DFT results

Ge vacancy near the SiO2/Si0.5Ge0.5(001) interface (Si0.5Ge0.5 strained to Si), Si0.5Ge0.5 side of interface 1, d = 2.1 Å, NN = 2 Ge + 2 Si; TASK (remark: one site in one model; the defect moves or rebonds away from this site; the carrier is trapped on other atoms nearby; its rebonding leaves an atom further out short of a bond; the same calculation in HSE06 missed its lab check); thermodynamic charge transition level ε(-1/-2) referenced to the Si0.5Ge0.5 valence band maximum: 0.42 eV
a Si vacancy near the interface of pseudomorphic Si0.5Ge0.5 on Si(001), 3.4 Å into the Si from interface 1; TASK (remark: one site in one model; one charge is only metastable; the same calculation in HSE06 missed its lab check); thermodynamic charge transition level ε(+2/+1) referenced to the Si0.5Ge0.5 valence band maximum: -0.49 eV; thermodynamic charge transition level ε(+1/0) referenced to the Si0.5Ge0.5 valence band maximum: -0.38 eV